Calculated properties

[HSE06 hybrid DFT] Ca3 Hf1 N6 Zr2 in No. 12, sulfur-on-nitrogen substitution (next to 3 Ca, 2 Hf and 1 Zr), 1 out of 18: theoretical max. energy gap near E_F = 1.420 eV, theoretical electronic gap between occupied and empty levels = 0.000 eV
[GGA-PBEsol] Al3 B2 N5 in No. 44: Hill shear modulus = 160.9 GPa, Hill-averaged Young's modulus = 397.8 GPa, ν_VRH = 0.236, empirically predicted hardness H_V = 24.30 GPa, polycrystalline longitudinal sound velocity = 11.76 km s⁻¹, v_t (polycrystal) = 6.911 km s⁻¹
[HSEsol] Bi4 Ge1 Se8 Sn1 in No. 8, 2D sheet, 2-layer slab (remark: doubtful: the k-mesh, or the interpolation on it, may be too coarse): vacuum work function = 6.1 eV
[r2SCAN meta-GGA] Al4 As1 P2 Sb1 in No. 156, (11-20)-oriented surface, film thickness 4.0 Å: VBM depth below vacuum = 5.8 eV
[HISS] Zr4SnSe5Te5 in P3m1: density of states N(E) averaged over approximately E_F ± 0.4 eV = 0.091 states/eV per atom
[GGA-PBEsol] ScPtIn2 in I4/mmm: elastic constant C44 = 42.18 GPa, ν_VRH = 0.357, polycrystalline longitudinal sound velocity = 3.509 km s⁻¹, v_t (polycrystal) = 1.653 km s⁻¹, elastic-constant Debye temperature T_D = 204.6 K
[HSE06 hybrid DFT] Cs3 Cu2 P2 Rb1 in No. 6, silicon-on-phosphorus substitution (10-fold site), 1 out of 8: unit cell dimension a = 6.349 Å, unit cell dimension b = 6.387 Å, lattice parameter c = 6.999 Å, average bond length at the dopant site (2 nearest neighbors) = 2.322 Å, relative change in volume per atom = 1.424 %
[DFT-LDA] Pb1 S2 Se1 Sn2 in No. 36, (110)-oriented surface, film thickness 11.3 Å (remark: doubtful: the cell's symmetry or starting geometry may have kept it from a lower structure): theoretical direct gap E_g,dir = 1.304 eV
[HSE06 hybrid DFT] Ag4 Ga1 Sn1 in No. 12, neutral native silver interstitial, 24-site supercell: density of states N(E) averaged over approximately E_F ± 0.4 eV = 0.243 states/eV per atom
[MS0] Fe7 Ga1 in No. 139, neutral vacancy on the gallium sublattice, 32-site supercell: density of states N(E) averaged over approximately E_F ± 0.4 eV = 0.809 states/eV per atom, degree of spin polarisation around E_F = -25.53 %, total magnetic moment per cell = 69.81 μB, largest local spin magnetic moment μ_spin = 2.706 μB
[GGA-PBEsol] Cr3C2 in Cmcm, (110) surface, 8.0 Å film: vacuum work function = 4.4 eV
[DFT-LDA] Ge3 Ir2 Ti3 in No. 189, silicon-on-germanium substitution, 1 out of 9: density of states N(E) averaged over approximately E_F ± 0.4 eV = 0.614 states/eV per atom
[r2SCAN+SOC] TiNb4TaC6 in P1, neutral C vacancy (next to 5 Nb and 1 Ta), 36-atom cell: density of states N(E) averaged over approximately E_F ± 0.4 eV = 0.327 states/eV per atom
[r2SCAN meta-GGA] wurtzite ZnTe, iron-on-zinc substitution, with 12.5% iron: unit cell dimension a = 4.312 Å, lattice parameter c = 7.105 Å, average bond length at the dopant site (4 nearest neighbors) = 2.648 Å, relative change in volume per atom = 0.155 %
[r2SCAN meta-GGA] Ca1 Ir1 O3 in No. 182, nitrogen-on-oxygen substitution, 1 out of 18: density of states N(E) averaged over approximately E_F ± 0.4 eV = 0.352 states/eV per atom
[r2SCAN meta-GGA] C54 TiGe2 in Fddd, (010) surface, 6.4 Å film: density of states N(E) averaged over approximately E_F ± 0.2 eV = 0.445 states/eV per atom